{"formula": "α-cristobalite SiO2(101) with 4.9 F per nm², then modified (O replaced by 2 F: 3.7 per nm²)", "case": "recoil ejection of SiF3 from the surface, kick along the outward normal to the group SiF3 as a whole, which has 1 Si-O bond to the surface and whose Si lies 1.02 Å below the highest atom, 1.63 nm² cell at 0 K, one trajectory after a recoil of 10.96 eV, the departing fragment being the kicked atoms with any ligands that hung on them, less any that have broken away", "xc": "r2SCAN molecular dynamics", "largest surface-ward force on the departing fragment [eV/Å]": 6.23, "rise of the departing fragment at the maximum attractive force [Å]": 1.43}
{"formula": "rearranged form of amorphous HfO2 with F, then modified (O replaced by 2 F: 1.7 per nm²)", "case": "recoil ejection of HfF from the surface, kick along the outward normal to the group HfF as a whole, which has 1 Hf-O and 6 Hf-F bonds to the surface and whose Hf lies 1.76 Å below the highest atom, 1.19 nm² cell at 0 K, one trajectory after a recoil of 16.27 eV, the departing fragment being the kicked atoms with any ligands that hung on them, less any that have broken away", "xc": "r2SCAN molecular dynamics", "remark": "may be off, as the trajectory didn't conserve energy well; a learned potential made the glass", "largest surface-ward force on the departing fragment [eV/Å]": 7.97, "rise of the departing fragment at the maximum attractive force [Å]": 1.48}
{"formula": "initially clean W(110) with 7.1 Cl atoms added per nm²", "case": "recoil ejection of W from the surface, kick along the outward normal to the W atom, which has 10 W-W and 2 W-Cl bonds to the surface and lies 1.93 Å below the highest atom, 0.85 nm² cell at 0 K, one trajectory after a recoil of 13.18 eV, the departing fragment being the kicked atoms with any ligands that hung on them, less any that have broken away", "xc": "r2SCAN molecular dynamics", "largest surface-ward force on the departing fragment [eV/Å]": 6.86, "rise of the departing fragment at the maximum attractive force [Å]": 0.91}